First-principles data

Formula; Space group; Functional; Enthalpy of formation [eV per atom]
KBr₂F; #123; r2SCAN+rVV10; -1.46
VCo₃Al₂ intermetallic; #123; r²SCAN; -0.41
C₁₀H₄F₂; #14; r2SCAN+rVV10; 0.06
La₂Au₃ZnGa₄ intermetallic; #115; r²SCAN; -0.73
sodium manganese titanium selenide Na₄Mn₃TiSe₈; #166; r²SCAN; -1.13
Rb₂CuPS₄; #70; r2SCAN+rVV10; -0.86
thallium barium chromium fluoride TlBa₂Cr₂F₁₁; #139; r2SCAN+U; -3.39
lithium iron bromide Li₂Fe₂Br₇; #7; r2SCAN+U+rVV10; -1.02
zirconium niobium germanide ZrNbGe; #139; r²SCAN; -0.78
C16H17NO4; P21; r2SCAN+rVV10; -0.24
manganese nickel phosphide MnNiP₂; #26; r²SCAN; -0.49
vanadium aluminum germanide V₂Al₅Ge₅; #63; r²SCAN; -0.15
Ta₃Fe₈Al intermetallic; #156; r²SCAN; -0.11
neodymium nickel manganese oxide Nd₂NiMnO₆; #14; r2SCAN+U; -2.80
HoD3-type TbH₃; -; r²SCAN; -0.72
LaCo₂CmO₆; #26; r2SCAN+U; -2.48